crystal  system  method  remark  mean length of the stretching bonds [Å]
alpha-cristobalite SiO$_2$ (101) surface carrying 4.9 × 10¹⁴ single silanols/cm²  band of the antisymmetric Si-O stretch of O bonded to two Si (one mode per cell) at the reacting site after the step O-H* + Si(nPr)Cl3 → O-SiCl3* + C3H8, cell area 1.6 nm²  DFT-PBEsol  the product may have lower forms  1.621
(OH + H)/Si(100)-(2×1) with one pair on every dimer and all pairs oriented alike along the row  band of the symmetric C-H stretch of CH3 bonded to Si (3 modes per cell) at the reacting site after the step O-H* + SiMe3(NMe2) → O-SiMe3* + HNMe2, cell area 1.2 nm²  DFT-PBEsol  the product may have lower forms  1.104